DFT results

CrSn2 (Fddd) by r²SCAN (remark: not the ground state; doubtful) → enthalpy of formation 0.28 eV per atom
ScOCl (Pmmn), sheet, 1 layer by rVV10 → enthalpy of formation -3.13 eV per atom
GaPdLa (No. 187) by GGA-PBEsol → enthalpy of formation -0.81 eV per atom
Cu3Ge (P63/mmc) by HSE (remark: doubtful: it includes the strain energy of another functional's geometry) → enthalpy of formation -0.03 eV per atom
Re₂SSeTe₂ (No. 2), 2D sheet, 1L by HSE06+D3(BJ) (remark: doubtful: it includes the strain energy of another functional's geometry) → enthalpy of formation -0.24 eV per atom
BiYLaTe (No. 160) by SCAN+rVV10 (remark: doubtful: it includes the strain energy of another functional's geometry) → enthalpy of formation -1.42 eV per atom
Hf₃Pd₂Si₄ (No. 12) by rMS-RPBEl (remark: doubtful: it includes the strain energy of another functional's geometry) → enthalpy of formation -0.74 eV per atom
β-Sr₂SiO₄ (No. 14) by r²SCAN → enthalpy of formation -3.33 eV per atom [measured: formation enthalpy = -2329 kJ/mol, or -3.448 eV/atom (monoclinic)]